DFT results

AlI2 + NiCl2 → AlClI2 + NiCl reaction with all species adsorbed on Al-terminated Ni2Al3(10-11)
functional: optB88-vdW//rev-vdW-DF2
remark: this method puts whole depositions too far uphill
reaction energy with each species adsorbed separately: -0.34 eV

surface reaction C2H4* + O* ⟶ CH2CH* + OH* on the Ir(100) slab
functional: RPBE//rev-vdW-DF2
remark: not checked against measurements
reaction energy with each species adsorbed separately: -0.28 eV

reaction Mo(N(CH3)2)4* → Mo(N(CH3)2)3* + N(CH3)2* on Mo/Si-terminated tetragonal MoSi2(110)
functional: RPBE//rev-vdW-DF2
remark: this method puts whole depositions too far uphill
reaction energy with each species adsorbed separately: -1.18 eV

H2O* + I* → HI* + OH* on Mo(321) predosed to 6.3 I per nm², surface cell area 1.11 nm²
functional: rev-vdW-DF2
remark: not checked against measurements; an adsorbed state may be short-lived
reaction energy with each species adsorbed separately: 0.68 eV

Si4O5N2 in non-crystalline form, reaction Si-N + H2 → Si-H + H-N of one molecule with one Si-N bond, cleavage of one typical 1.73 Å bond between the attacked Si (bonded to 2 O, 2 N) and N (bonded to 3 Si, at 131° and 131° to the cleaved bond)
functional: r2SCAN+rVV10
remark: this method missed its lab check on reaction energies; a learned potential made the glass; the attacked bond doesn't fully break
product-state energy with the free molecule plus empty glass as the zero of energy (negative = more stable): 1.50 eV

Si(111) covered by 1 ML H (one per top Si atom), etch step (*Si)SiBr3 + Br(g) → *Si• + SiBr4(g) (Br• breaking the last Si-Si back bond; once the site has reacted with 2 HBr), 1.15 nm² surface cell
functional: r2SCAN+rVV10
remark: not checked against measurements; the path was followed in a higher electronic state; without the halogen atom's spin-orbit coupling
ΔE_rxn (separated reactants → adsorbed products, before desorption): -2.54 eV

GaF3(01-12) at its fivefold site, ligand transfer F* + SiCl4 → Cl* + SiFCl3, which hands Cl to a top Ga atom (originally bonded to 5 F; already with 2 Cl in place of as many F), 2.01 nm² cell
functional: r2SCAN+rVV10
remark: not checked against measurements; other bonds change too; the ligand ends on another atom
reaction energy ΔE = E(separated products) − E(separated reactants): -0.83 eV
reaction energy of the product desorption step: 0.18 eV

otherwise H-passivated Si(110) surface, reaction I* + H* → HI(g) (recombinative desorption) at two top atoms that face each other across a trough (Si-I and Ge-H), 1.25 nm² surface cell
functional: RPBE//r2SCAN+rVV10
remark: not checked against measurements
ΔE to the non-interacting products (reaction energy): 2.24 eV

GeS2 in non-crystalline form, reaction S-S + NH3 → S-NH2 + H-S of one molecule with one S-S bond, minimum over the sampled bonds of this type
functional: PBE0-D3(BJ) on r2SCAN+rVV10 geometries
remark: the same calculation in r2SCAN+rVV10 missed its lab check on reaction energies; a learned potential made the glass
product-state energy with the free molecule plus empty glass as the zero of energy (negative = more stable): -0.48 eV

β-phase Si3N4 (0001) surface functionalized with NH2 at 6.0 groups/nm² and NH at 6.0 groups/nm², etch step (*N)2(*NH)Ti(NH2) + HF(g) → (*N)2(*NH)TiF + NH3(g) (HF replacing NH2; Ti in place of the reacting Si atom), 1.50 nm² surface cell
functional: HSE06-D3(BJ)//r2SCAN+rVV10
remark: not checked against measurements
reaction energy ΔE_r (free reactants → free products): -1.25 eV
ΔE (separated reactants → adsorbed products): -1.50 eV
energy required to desorb the volatile reaction product: 0.25 eV

CuCl(110) surface, ligand transfer Cl* + Zn(C2H5)2 → C2H5* + ZnCl(C2H5), which hands C2H5 to a top Cu atom (originally bonded to 3 Cl), 1.60 nm² surface cell
functional: RPBE//r2SCAN+rVV10
remark: not checked against measurements; other bonds change too; the product has a lower form; the whole slab distorted, so it may not be the real surface
reaction energy ΔE = E(separated products) − E(separated reactants): 0.38 eV
reaction energy of the product desorption step: -0.73 eV

CHCN(ads) → CH(ads) + CN(ads) on mixed-terminated (Al/Ru) RuAl(110)
functional: RPBE//rev-vdW-DF2
remark: not checked against measurements
reaction energy with each species adsorbed separately: -0.83 eV

CH2CH(O)CCH(ads) → CHCCH(CH)O(ads) + H(ads) on the Rh(100) surface
functional: r2SCAN+rVV10//rev-vdW-DF2
remark: not checked against measurements
reaction energy with each species adsorbed separately: -0.08 eV

Ge(111) covered by 1 ML H (one per top Ge atom), etch step (*Ge)2GeCl2 + Cl(g) → (*Ge)GeCl3 + *Ge• (Cl• breaking the Ge-Ge back bond; once the site has reacted with 1 HCl), 1.25 nm² surface cell
functional: HSE06-D3(BJ)//r2SCAN+rVV10
remark: not checked against measurements; its electronic state is in doubt; without the halogen atom's spin-orbit coupling
reaction energy from the separated reactants to the product: -1.54 eV

Al(CH3)2_ads + CuCl_ads → Al(CH3)2Cl_ads + Cu_ads on mixed Al/Cu-terminated η2-CuAl(001) (b < c < a)
functional: rev-vdW-DF2
remark: this method puts whole depositions too far uphill
reaction energy with each species adsorbed separately: 0.05 eV

CH3CH2I* → CH3CHI* + H* on Ru(0001) at a p-cymene precoverage of 0.6 nm⁻², 1.59 nm² cell, cymene: p-cymene
functional: r2SCAN+rVV10//rev-vdW-DF2
remark: not checked against measurements
reaction energy with each species adsorbed separately: 1.53 eV